| compound | space group | functional | average nearest-neighbor distance at the 4-coordinate Ti site [Å] |
|---|---|---|---|
| Cu2TiS3 | Cc | DFT-PBEsol | 2.290 |